Computed values

PBEsol on HSE06 geometries gives a substitutional yttrium dopant in Si (charge 0, spin 1/2, about C1 symmetry, nucleus: Si with 4 Si at 2.34 to 2.36 Å, 5.27 Å from the atom with the most spin) (remark: sensitive to the k-mesh) a net spin on the atom (in its Voronoi cell) of 0.018 electrons.